## C28H30MnN6O8S2 (space group P-1)
HSE results
theoretical band gap: 1.55 eV

## Hf5Se4 (hafnium selenide) (space group I4/m)
r²SCAN results
theoretical band gap: 0.00 eV

## C36H16N4O2 (space group P-1)
HSE results
theoretical band gap: 1.16 eV

## Eu(OH)Br·2H2O (space group P4/nmm)
HSE results
theoretical band gap: 3.37 eV

## CH5S (space group Cc)
HSE results
theoretical band gap: 0.00 eV

## SnK2TeSe2 (space group P-1)
r2SCAN+rVV10 results
theoretical band gap: 1.47 eV

## Ta-Cu-Zn compound Ta2CuZn (space group P4mm)
r²SCAN results
theoretical band gap: 0.00 eV

## SrCaSn2O6 (strontium calcium tin oxide) (space group Pmc21)
r²SCAN results
theoretical band gap: 2.90 eV